DFT results

compound; symmetry; system; functional; result
Ag3Au; I4/mmm, tetragonal; V_Ag^{0} (site 1 of 2), calculated in a cell of 32 atoms; r²SCAN; DOS near E_F (about ±0.4 eV) 0.257 states/eV per atom
Ag2AlCu (110) surface; P4mm, tetragonal; 6.4 Å thick film; r²SCAN; specific surface energy 1.2 J m⁻²